Formula & Symmetry & Theory & Remark & ΔEf [eV/atom] \\
\hline
SnZrSi2O7 & C2, no. 5 & r²SCAN & - & -2.85 \\
MoP (molybdenum phosphide) & Fm-3m, no. 225 & MS1 & - & 0.20 \\
Ca3MgO4 & Cmmm & LDA & doubtful: it includes the strain energy of another functional's geometry & -3.26 \\
Ga6PAs4Sb & P3m1, no. 156 & HSE & - & -0.40 \\